Computed values

compound & symmetry & case & method & wavenumber below which modes carry 50% of the heat in a polycrystal with 100 nm grains [cm-1] & wavenumber below which modes carry 90% of the heat in a polycrystal with 100 nm grains [cm-1] \\
\hline
CsNiI₃ & P6₃/mmc, hexagonal & 300 K & r²SCAN+U+rVV10 & 31 & 86 \\
WMo₃Te₂Se₂S₄ & P3m1, trigonal & 300 K & r²SCAN+rVV10 & 99 & 152 \\
NdGaO3 & Pnma & at 300 K & r2SCAN & 75 & 325 \\
EuSnSbO₆ & P312, trigonal & 300 K & r2SCAN & 82 & 271 \\